Computed values

formula	symmetry	method	aggregate shear-wave velocity V<sub>S</sub> [km/s]	Debye temperature Θ<sub>D</sub> from the average sound velocity [K]
tetragonal Sn<sub>3</sub>PbS<sub>8</sub>	P422, tetragonal	PBEsol	2.120	252.5
orthorhombic Ca<sub>2</sub>GeO<sub>4</sub>	Ama2, orthorhombic	PBEsol	2.908	411.2
tetragonal TiVRu<sub>2</sub>	P4/mmm, tetragonal	r²SCAN	3.488	483.1
monoclinic Pt<sub>4</sub>Pd<sub>5</sub>Au<sub>3</sub>	Cm, monoclinic	PBEsol	1.798	243.9
InAlB2P4	Pmm2	LDA	4.282	559.0
cubic CuPt<sub>3</sub>Cd<sub>8</sub>	Pm-3m, cubic	PET-OMAD-S (machine-learned potential)	1.065	131.2
monoclinic CaPb<sub>4</sub>Se<sub>2</sub>S<sub>3</sub>	C2/m, monoclinic	PET-OMat-S (machine-learned potential)	1.983	217.3
Hg2Cd4TeSSe4	Cm	PBEsol	1.526	167.2